Computed values

Formula, Space group, System, Functional, Remark, Result
ThRu3B2, P6/mmm, -, r²SCAN, -, mean density of states in a window of roughly ±0.4 eV centred on E_F 0.642 states/eV per atom
alpha-WC, -, "F on the C site, doped at 1 in 18, biaxially strained by -1.5% in the (0001) plane", PBEsol, -, mean density of states in a window of roughly ±0.4 eV centred on E_F 0.185 states/eV per atom
L11 PtAg, -, "neutral Pt vacancy defect, 32-atom simulation cell", PBEsol, -, mean density of states in a window of roughly ±0.4 eV centred on E_F 0.492 states/eV per atom
AuCu3-type YIn3, -, -, PBEsol, doubtful, mean density of states in a window of roughly ±0.4 eV centred on E_F 0.383 states/eV per atom
YGa2, P6/mmm, "Cd substituting for Ga, 1 in 16", vdW-DF-cx, -, mean density of states in a window of roughly ±0.4 eV centred on E_F 0.437 states/eV per atom
PdNiGeSi, Pm, "neutral Ni vacancy defect (site 2 of 2), 32-atom simulation cell", PBE, -, mean density of states in a window of roughly ±0.4 eV centred on E_F 0.290 states/eV per atom
HfZrNbS6, Cm, "P substituting for S (next to 1 Nb and 2 Zr), 5.56% P", LDA, -, mean density of states in a window of roughly ±0.4 eV centred on E_F 0.272 states/eV per atom
TiNbCo4, F-43m, "Sn on the Nb site, 1 in every 4 substituted", PBEsol, -, mean density of states in a window of roughly ±0.4 eV centred on E_F 1.425 states/eV per atom; spin polarisation near the Fermi level -12.12 %